Computed values

zinc-blende AsIn, fluorine substitutional on arsenic, neutral, F relaxed off-center, resembling a vacancy-interstitial pair by DFT (r2SCAN) => distance of the fluorine atom from its nominal lattice position 1.20 Å
bromellite (BeO), fluorine substitutional on oxygen, q = +1 by DFT (r2SCAN) => distance of the fluorine atom from its nominal lattice position 0.01 Å
zinc-blende InP in F-43m, F on P's site, charge +2, F relaxed off the site by DFT (r2SCAN) => distance of the fluorine atom from its nominal lattice position 0.70 Å
c-BN, fluorine substitutional on nitrogen, neutral charge state by DFT (r2SCAN) => distance of the fluorine atom from its nominal lattice position 0.21 Å